First-principles data

According to r2SCAN, MnRuSb in P4/nmm has a magnetization M of 1.4 μB/atom.
According to PBE, LiCuS in F4̄3m has a calculated band gap of 0.8 eV. When LiCuS (phase not stated) is measured, the optical gap is 2.5 eV (assuming forbidden direct transition, sputtered film, optical transmission and reflection).
At the r2SCAN+rVV10 level, RbAg₂VS₄ in I4̄2m shows a mean atomic volume of 23 Å³/atom.
At the r2SCAN level, PbSnS3 in Cmce shows a magnetization M of 0.0 μB/atom.